Simulation summary

r²SCAN+U gives a neutral O vacancy in WAs2O7 [P21] a change in net magnetic moment per vacancy of 0.00 μB.

r2SCAN predicts that ErCo3Si2 [Imma] has a G-modulus of 121 GPa and a Young's modulus (Y) of 298 GPa.

r2SCAN predicts that Ru3GeSi2(001) surface [Pmma] has a molecular H2O adsorption energy (DFT, r2SCAN) of -0.24 eV.

r2SCAN predicts that V8Y7O24 [Cm] has a maximum on-site magnetic moment of 1.41 μB, a saturation magnetic polarisation J_s of 0.35 T and a min(E_non-FM) − E_FM of 7 meV per magnetic atom.